Simulation summary

ωB97X-D3(BJ) gives the protonolysis reaction GeCl4(g) + HBr(g) → GeBrCl3(g) + HCl(g) a first reactant's reacting Ge–Cl bond length of 2.11 Å, a Mayer bond index for the Ge-Cl bond that reacts in the first reactant of 1.12, an atomic charge of Ge in the first reactant from Hirshfeld population analysis of 0.42 e, a H–Br interatomic distance for the bond undergoing reaction in the second reactant of 1.42 Å and a H–Br Mayer bond order in the second reactant (reacting bond) of 0.99.